We ran r2SCAN meta-GGA on Ag2 Be1 Se4 Sn1 in I-4 and found that its volume is 24.5 Å³/atom. When NaInCl4 in P2/c (temperature: 300, carriers: electrons, doping: 19) is calculated with r2SCAN's bands with HSE06's correction to the gap (with spin-orbit coupling), the calculated band gap with spin-orbit coupling is 4.45 eV. When C4 Ti3 V1 in R-3m (spin-orbit: if heavy) is calculated with r2SCAN with the coupling to phonons, the Sommerfeld coefficient γ in r2SCAN, with any correction for spin-orbit coupling is 8.25 mJ/(mol K²). We ran HSE06 hybrid DFT on O4 Pt1 Te1 in P4₂/m and found that its lattice thermal conductivity in its best direction at 300 K by the Boltzmann equation in HSE06 is 6.80 W/(m K).